Calculated properties

## (Zn, La) co-substituted perovskite BaZrO$_3$ (1 Zn on Zr sites and 2 La on Ba sites per 8 formula units), most stable configuration found, fully relaxed cell, P1 symmetry
r2SCAN+rVV10 results
remark: not checked against measurements
effective co-ordination number of lanthanum: 8.3
maximum La displacement from the ideal position: 0.35 Å
avg. bond distance for Zr: 2.096 Å
minimum first-shell bond length R$_{min}$ of Zr: 2.037 Å
effective co-ordination number of zirconium: 6
maximum Zr displacement from the ideal position: 0.06 Å

## CH$_2$CCH(CH$_2$)O* → CH$_2$CH(O)CCH* + H* on Rh(100)
RPBE//rev-vdW-DF2 results
remark: not checked against measurements
ΔE of reaction with adsorbates at infinite separation: -0.30 eV

## clean (1$\bar{1}$02) face of Al$_2$O$_3$ in the alpha phase, surface Al atom (bonded to 5 O, and to F of the adsorbate; level with the adsorbate-free surface's top heavy atom) beside reacted HF (split into F (on Al) and H (on O)), θ = 0.82 nm⁻²
r2SCAN ΔSCF on r2SCAN+rVV10 geometries results
remark: its lab check passed, but had no case like this; other products may be lower
Al 2p3/2 core-level shift with respect to the substrate line: 0.03 eV
initial-state contribution to the Al 2p3/2 core-level shift relative to the substrate peak: -0.38 eV
relaxation contribution to the Al 2p3/2 chemical shift with respect to the substrate peak: 0.41 eV

## reaction WF$_5$(OH)(g) + e⁻ → WF$_4$(OH)⁻(g) + F(g)
CCSD(T)//ωB97X-D3(BJ) results
remark: not checked against measurements; a large triples correction; a ground state's spin is unsure
thermochemical threshold at 0 K: 2.81 eV